Computed values

amorphous SiO2 with 4.1 OH per nm², band of the antisymmetric Si-O stretch of O bonded to two Si (the higher in wavenumber of 2 such; one mode per cell) at the reacting site after the step O-H* + O-Si(nPr)Cl2* → (O)2Si(nPr)Cl* + HCl (earlier: Si(nPr)Cl3 binds at O-H and loses Cl as HCl), 1.5 nm² cell by rev-vdW-DF2 (remark: not checked against measurements; one small patch, and a learned potential made the glass; the product may have lower forms) => infrared intensity (per cell, field normal to the surface) 210 km/mol
clean Mo(110) surface, band of the rock of CH3 bonded to C (mixed with the twist of CH2 bonded to C and three Mo; the lower in wavenumber of 2 such; one mode per cell) at the reacting site before the step Et* → CH2=CH2* + H* (earlier: Et is adsorbed alone), cell area 1.1 nm² by PBEsol (remark: not checked against measurements) => infrared intensity (per cell, field normal to the surface) 0.0 km/mol